Simulation summary

## Bi2NiCoCe (P4/nmm, tetragonal)
r2SCAN+SOC results
remark: doubtful
total magnetic moment per atom: 0.08 μB/atom

## Rh2CoFe5 (P4/mmm, tetragonal)
vdW-DF2 results
total magnetic moment per atom: 2.16 μB/atom

## TiFe2Al (P4/mmm)
DFT-r2SCAN results
total magnetic moment per atom: 0.16 μB/atom
lab value: TiFe2Al (phase not stated): saturation moment per atom 0.0275 μB (4.2 K)

## ScIrCo2 (P4/mmm), on the lattice of ScIrRh2
DFT (LDA) results
total magnetic moment per atom: 0.69 μB/atom

## MnNi12Ag3 (P4/mmm)
DFT-PBEsol results
total magnetic moment per atom: 0.57 μB/atom

## Cr2NbSe5S (Cm, monoclinic)
rev-vdW-DF2 results
total magnetic moment per atom: 0.55 μB/atom

## MnFePtCo (Imm2), -2.4% uniaxial strain along [100]
HSE12s results
remark: doubtful: it relaxed to a cell whose proportions differ from the given one's by over 8%
total magnetic moment per atom: 0.00 μB/atom

## Ti (Fd-3m)
r2SCAN+SOC results
total magnetic moment per atom: 1.16 μB/atom

## SnCo2Cr (Fm-3m, cubic), fixed CrRh2Sn cell
DFT-PBEsol results
total magnetic moment per atom: 1.02 μB/atom

## CoGaF6 (R-3, rhombohedral), 2.5 GPa
DFT-r2SCAN results
total magnetic moment per atom: 0.50 μB/atom

## Ir4CoAl5 (P4/mmm), +2.4% biaxial strain in the (001) plane
DFT-r2SCAN results
total magnetic moment per atom: 0.06 μB/atom

## FeRuBi2O6 (Cm, monoclinic)
HSEsol results
total magnetic moment per atom: 0.60 μB/atom